Calculated properties

* Sr₄PdBi₈(113) slab [Pmm2, No. 25]: r2SCAN (remark: on the Pd side of (113), S nearest to Sr, H to Bi) barrier to splitting adsorbed H2S in r2SCAN 0.16 eV, transition-state energy for splitting H2S in r2SCAN -0.364 eV
* L10 PdZn(101) slab: r2SCAN (remark: on (101), S next to Pd and Zn, H to Pd) barrier to splitting adsorbed H2S in r2SCAN 0.33 eV, barrier to splitting gaseous H2S in r2SCAN 0.04 eV, transition-state energy for splitting H2S in r2SCAN 0.041 eV
* CaPdPb(112̄1) slab [P6̄2m, No. 189]: r2SCAN (remark: on the PdPb side of (11−21), S next to Ca, H to Pd) barrier to splitting adsorbed H2S in r2SCAN 0.08 eV, transition-state energy for splitting H2S in r2SCAN -0.483 eV
* LaPdP(101̄2) slab [P6₃/mmc, No. 194]: r2SCAN (remark: on (10−12), next to La and Pd) barrier to splitting adsorbed H2S in r2SCAN 0.02 eV, energy of H2S's fragments side by side in r2SCAN -1.62 eV
* La₂Pt₃GaSi₄(100) slab [P4̄m2, No. 115]: r2SCAN (remark: on the LaPtGaSi2 side of (100), next to La) barrier to splitting adsorbed H2S in r2SCAN 0.12 eV, transition-state energy for splitting H2S in r2SCAN -0.429 eV